First-principles data

As dangling bond (backed by one Al, one Ga and one In) with added Br near the interface of Al$_2$O$_3$ on As-terminated In$_{0.5}$Ga$_{0.5}$As(001), interface 2: In$_{0.5}$Ga$_{0.5}$As(001)/Al$_2$O$_3$, lower In$_{0.5}$Ga$_{0.5}$As face, As termination, 0.8 Å into In$_{0.5}$Ga$_{0.5}$As; TASK (remark: one site in one model; shallow levels aren't counted; a lower structure may be missing; the passivant doesn't stay bonded at the defect; includes a wider rearrangement of the stack; the defect moves or rebonds away from this site); equilibrium trap charge state with the Fermi level at E$_v$ of In$_{0.5}$Ga$_{0.5}$As: -1 e; most stable defect charge when the Fermi energy is at the bottom of the In$_{0.5}$Ga$_{0.5}$As conduction band: -2 e